Na5CuSb2 in R-3m / r²SCAN / net magnetization 0.00 μ_B/atom
GeIn$_2$LiSb in I2$_1$2$_1$2$_1$ / r²SCAN+rVV10 / net magnetization 0.00 μ_B/atom
Ge$_3$K$_4$Pb in P-43n / r²SCAN / net magnetization 0.00 μ_B/atom
aluminum orthoborate in P2$_1$/c / r²SCAN / net magnetization 0.00 μ_B/atom
zirconium sesquioxide in P4$_2$/nmc / r²SCAN / net magnetization 0.00 μ_B/atom
ThTiO4 in I41/a / r²SCAN / net magnetization 0.00 μ_B/atom
AgO$_4$PbZn$_2$ in I-42m / r²SCAN (remark: the magnetic order is undecided) / net magnetization 0.10 μ_B/atom
Al$_{17}$P$_6$ in P-4m2 / r²SCAN / net magnetization 0.00 μ_B/atom